First-principles data

Within DFT (PBE), orthorhombic Al1 Ga3 P2 Sb2 in Amm2, orthorhombic (remark: without LO-TO splitting) is found to have a highest-frequency Γ mode without LO–TO splitting of 368 1/cm.